Formula  Space group  Case  Theory  Maximum local spin moment [μ_B]
xenotime holmium phosphate  -  (110)-oriented surface, 9.8 Å film  r2SCAN  3.903
LaCrCl₆  Fm-3m, No. 225  -  HSE06  2.848
paramontroseite VO2  Pnma  (100) surface, 4.6 Å film  HSE06  0.855
RuTlF₆  R-3m, No. 166  (11-20)-oriented surface, 11.5 Å film  r2SCAN  2.173